Simulation summary

Task: estimate the r2SCAN meta-GGA result for the barium palladium iridium oxide Ba2PdIrO6 in I4/m.
Answer: me* in the ab plane 1.9 m_0 and effective electron mass in the c direction 2.9 m_0

Task: estimate the r2SCAN+rVV10 result for the cesium lithium plutonium telluride CsLiPuTe3 in Cmcm.
Answer: electron DOS mass mde 7.2 m_0, effective density of states in the conduction band at 300 K 4.9e+20 per cm³, gap to the next-higher conduction band in the same spin channel 0.00 eV, mh* 2.0 m_0, valence-band density-of-states effective mass 3.0 m_0 and effective density of states in the valence band at 300 K 1.3e+20 per cm³

Task: estimate the r2SCAN meta-GGA result for the niobium gallium aluminum carbide Nb4GaAlC2 in P-6m2.
Answer: interband ε2 averaged over 800–2500 nm 22

Task: estimate the r2SCAN shifted to the HSE06 gap result for the cesium rubidium rhodium oxide Cs2Rb2RhO4 in C2/m.
Answer: computed absorption onset relative to the band gap 0.08 eV, direct optical absorption onset E_onset at 10 μm⁻¹ 3.31 eV, α_direct at λ = 589 nm 0.00 per μm and ideal solar cell efficiency for a 0.5 μm thick absorber with direct absorption only 9.2 %

Task: estimate the r2SCAN meta-GGA result for L12 AlCu3.
Answer: bulk modulus B 152 GPa

Task: estimate the r2SCAN meta-GGA result for Ir-193 Mossbauer data on intermetallic ScZr2Ir3 in P4/mmm.
Answer: average isomer shift relative to Ir metal 1.44 mm/s

Q: What does r2SCAN+U give for the calcium nickel fluoride Ca2NiF6 in P4_2/mnm?
A: The me* in the ab plane is 32 m_0.

Task: estimate the r2SCAN meta-GGA result for the rhodium copper antimonide Rh3Cu2Sb in P-3m1.
Answer: resistivity–mean free path product along the worst axis 14.5 ×10⁻¹⁶ Ω m²

Q: What does r2SCAN meta-GGA give for the magnesium iridium copper boride Mg2Ir5CuB2 in P4/mbm?
A: The plasma frequency ωp is 4.84 eV, the root-mean-square Fermi velocity is 5.66 ×10⁵ m/s, the interconnect figure of merit ρλ is 12.9 ×10⁻¹⁶ Ω m², the lowest free-carrier plasma energy is 2.62 eV, the ωp,max is 7.52 eV and the ρ0λ along the best axis is 5.66 ×10⁻¹⁶ Ω m².

Task: estimate the r2SCAN+rVV10 result for AgSBr3 in P-1.
Answer: degree of transport spin polarisation 30 %

Q: What does r2SCAN+rVV10 give for the cesium cerium uranium selenide Cs2CeUSe6 in Fm-3m?
A: The magnetic moment is 0.0 μB/atom.

Task: estimate the r2SCAN+rVV10 result for C7H3BaNO4 in C2/c.
Answer: ⟨V_Bader⟩(Ba) 24.7 Å^3, ⟨V_Bader⟩(C) 8.1 Å^3, ⟨V_Bader⟩(O) 16.5 Å^3, ⟨V_Bader⟩(N) 14.4 Å^3 and ⟨V_Bader⟩(H) 5.9 Å^3